DFT results

amorphous Sc2O3, one Ar atom, at one cell's lowest site, centred 2.08 Å from the nearest atom of the undisturbed glass, closest contact Ar to O 2.66 Å by r2SCAN on r2SCAN+rVV10 geometries (remark: not checked against measurements; a learned potential made the glass; bonds of the glass change) => E(host + dissolved gas) − E(host) − E(free gas) 1.45 eV
cubic AlRh [Pm-3m], substitutional Nb impurity at the Al site, chemical-potential range limited by precipitation of the pure elements or by vacancies forming spontaneously, without other compounds as competing phases by PBEsol on r2SCAN geometries (remark: not checked against measurements) => heat of solution of bulk niobium at the Rh-rich limit -0.03 eV, heat of solution of bulk niobium at the Al-rich limit 1.91 eV
cubic RuSi [Pm-3m], substitutional Li impurity at the Ru site, chemical-potential range limited by precipitation of the pure elements or by vacancies forming spontaneously, without other compounds as competing phases by optB86b-vdW on r2SCAN geometries (remark: not checked against measurements) => heat of solution of bulk lithium at the Ru-rich limit 1.01 eV, heat of solution of bulk lithium at the Si-rich limit 0.41 eV
Mg atom dissolved interstitially in amorphous NbN, initial guess: largest voids, structure relaxed, mean across sites by r2SCAN (remark: not checked against measurements; a learned potential made the glass; an estimate, as the glass settled further at some sites; the glass settled further at some sites) => dissolution energy relative to bulk Mg 0.09 eV
tetragonal Mo2N [I41/amd], substitutional Pt impurity at the N site by r2SCAN (remark: not checked against measurements; the host's order may not be its lowest; the perfect host can distort, which makes this less sure; the ideal crystal is unstable in this method) => heat of solution of platinum (references: bulk Pt, N2) 5.85 eV
orthorhombic ZrSi2 [Cmcm], substitutional Sb impurity at the Zr site by RPBE on r2SCAN geometries (remark: not checked against measurements) => solution energy of Sb relative to bulk Sb and bulk Zr 4.93 eV
cubic CoSi2 [Fm-3m], interstitial Re by RPBE on r2SCAN geometries (remark: not checked against measurements) => dissolution energy of Re, referenced to bulk Re 0.52 eV
cubic NbC [Fm-3m], substitutional Li impurity at the Nb site, chemical-potential range limited by precipitation of the pure elements or by vacancies forming spontaneously, without other compounds as competing phases by r2SCAN (remark: not checked against measurements; may not be converged with the cell's size) => heat of solution of bulk lithium at the Nb-rich limit 0.65 eV, heat of solution of bulk lithium at the C-rich limit 0.59 eV
cubic TaC [Fm-3m], substitutional Os impurity at the Ta site by PBEsol on r2SCAN geometries (remark: not checked against measurements) => solution energy of Os relative to bulk Os and bulk Ta 3.94 eV
hexagonal ZrB2 [P6/mmm], substitutional Sc impurity at the Zr site, chemical-potential range limited by precipitation of the pure elements or by vacancies forming spontaneously, without other compounds as competing phases by RPBE on r2SCAN geometries (remark: not checked against measurements; may not be converged with the cell's size) => heat of solution of bulk scandium at the Zr-rich limit 0.15 eV, heat of solution of bulk scandium at the B-rich limit -2.84 eV
hexagonal WC [P-6m2], substitutional Bi impurity at the W site, chemical-potential range limited by precipitation of the pure elements or by vacancies forming spontaneously, without other compounds as competing phases by r2SCAN (remark: not checked against measurements) => heat of solution of bulk bismuth at the W-rich limit 8.47 eV, heat of solution of bulk bismuth at the C-rich limit 8.00 eV
Ti atom dissolved interstitially in amorphous HfO2, charge +4, Fermi level at the gap centre, ⟨lowest-energy site⟩ averaged over the simulation cells by PBEsol on r2SCAN geometries (remark: not checked against measurements; a learned potential made the glass; this method may prefer other sites) => dissolution energy relative to bulk Ti -3.16 eV, E_sol vs. isolated Ti atom -8.98 eV
hexagonal TaSi2 [P6222], substitutional La impurity at the Ta site, chemical-potential range limited by precipitation of the pure elements or by vacancies forming spontaneously, without other compounds as competing phases by optB86b-vdW on r2SCAN geometries (remark: not checked against measurements) => heat of solution of bulk lanthanum at the Ta-rich limit 3.70 eV, heat of solution of bulk lanthanum at the Si-rich limit 2.34 eV
La atom dissolved interstitially in amorphous Ru50Ti50, initial guess: largest voids, structure relaxed, mean across sites by PBEsol on r2SCAN geometries (remark: not checked against measurements; a learned potential made the glass) => dissolution energy relative to bulk La 1.26 eV, insertion energy at the transition state of the easiest hop, with respect to bulk La 2.54 eV
cubic HfC [Fm-3m], substitutional Al impurity at the Hf site, chemical-potential range limited by precipitation of the pure elements or by vacancies forming spontaneously, without other compounds as competing phases by r2SCAN (remark: not checked against measurements) => heat of solution of bulk aluminum at the Hf-rich limit 3.27 eV, heat of solution of bulk aluminum at the C-rich limit 1.83 eV
Zn atom dissolved interstitially in amorphous MgSiO3, charge +2, Fermi level at the gap centre, ⟨lowest-energy site⟩ averaged over the simulation cells by HSE06 on r2SCAN geometries (remark: not checked against measurements; a learned potential made the glass) => E_sol vs. isolated Zn atom -1.97 eV